Simulation summary

formula	theory	remark	through-sheet diffusion barrier from where the atom lands [eV]
one Ti atom on free-standing monolayer 1H-MoS2 with one Mo vacancy	r2SCAN+rVV10	not checked against measurements; the atom falls into the opening, which then holds it; leaving the opening costs more	0.00
single Au adatom on a free-standing pristine GaS monolayer	RPBE on r2SCAN+rVV10 geometries	not checked against measurements; a trap on the path costs more to leave	1.60